With PBEsol, we obtain for HfTaAl2 (Cmmm) an E_form of -0.28 eV/atom.
Calculations on SnSi2 (C2/m) with HSE06 (remark: doubtful: it includes the strain energy of another functional's geometry) yield an E_form of 0.11 eV/atom.
With HSE06, we obtain for ZrSe (P6_3mc) (remark: doubtful: it includes the strain energy of another functional's geometry) an E_form of -0.95 eV/atom.
Calculations on Sc2Nb2O7 (C2/m) with SOGGA yield an E_form of -2.94 eV/atom.
Calculations on Ba2Er2O5 (C2/m) with MACE-MPA-0 (machine-learned potential) yield an E_form of -3.22 eV/atom.
With r²SCAN, we obtain for La2NiTe (R-3m) an E_form of -0.96 eV/atom.
Calculations on Fr2CuAgS4 (Amm2) with SCAN (remark: doubtful: it includes the strain energy of another functional's geometry) yield an E_form of -0.61 eV/atom.
With r2SCAN+SOC, we obtain for In5N2PAs2 (R3m) (remark: doubtful: it includes the strain energy of another functional's geometry) an E_form of -0.06 eV/atom.